Simulation summary

Au₂SrSi₂ (space group I4/mmm)
functional: r²SCAN
remark: metallic, and in good metals electrons carry most of the heat
electronic thermal conductivity LσT at room temperature (Wiedemann–Franz): 44 W/(m·K)
B/G ratio: 3.98
longitudinal speed of sound: 3.53 km/s
transverse sound velocity: 1.53 km/s
average sound velocity: 1.73 km/s
Debye temperature θ_D: 188 K
κ_L,min: 0.49 W/(m·K)

ZnRh₃Y₄ (space group Pmmm)
functional: r²SCAN
interband contribution to ε_2 at 3 eV: 9.5
interband contribution to ε_2 at 5 eV: 9.5

InCe₃K₄Se₈ (space group R-3m)
functional: r2SCAN+rVV10
volume: 30 Å³ per atom

Ag5(PO4)Te (space group P4/nmm)
functional: HSE
computed energy band gap: 1.4 eV

Fe₄LaCa₃O₁₂ (space group Pm)
functional: r2SCAN+U
Ca-3d N(E_F) per eV per Ca atom: 0.001
La-5d N(E_F) per eV per La atom: 0.002
La-4f N(E_F) per eV per La atom: 0.001
Fe-3d N(E_F) per eV per Fe atom: 0.041
O-2p N(E_F) per eV per O atom: 0.036

Cu₃PmS₃ (space group R-3)
functional: r2SCAN shifted to the HSE06 gap
static refractive index n(0): 2.89
ion-clamped dielectric constant: 8.35
index of refraction at 589 nm: 3.32
long-wavelength birefringence: 0.185
birefringence Δn at 589 nm: 0.365
photon energy hν at the 1 per micron onset of direct absorption: 2.46 eV

Al₈PdIr₂ (space group Immm)
functional: r²SCAN
interband contribution to ε_2 at 0.5 eV: 33
interband contribution to ε_2 at 0.75 eV: 27
interband contribution to ε_2 at 1 eV: 23
interband contribution to ε_2 at 1.25 eV: 28
interband contribution to ε_2 at 1.5 eV: 27
interband contribution to ε_2 at 2 eV: 23

LaCuAg2 (space group C2/c)
functional: r²SCAN
resistivity × MFP, worst axis: 23.1 ×10⁻¹⁶ Ω m²

PdNiZr₄ (space group Cmmm)
functional: r²SCAN
resistivity × MFP, worst axis: 13.3 ×10⁻¹⁶ Ω m²

Cu₂PtSc (space group Pmmn)
functional: r²SCAN
average partial charge on scandium by Bader partitioning: 1.63 e
average partial charge on platinum by Bader partitioning: -1.31 e
average partial charge on copper by Bader partitioning: -0.16 e

Bi2SnSe4 (space group Cmcm), 119Sn Mössbauer spectrum
functional: r2SCAN+rVV10
tin isomer shift referenced to SnO₂ or CaSnO₃: 3.68 mm/s
Sn quadrupole splitting: -1.55 mm/s
principal EFG component V_zz at the Sn site: 18.5 ×10²¹ V/m²
Sn quadrupolar asymmetry parameter η_Q: 0.21

AgYS₂ (space group P3m1)
functional: r²SCAN
conduction-band effective mass: 0.98 mₑ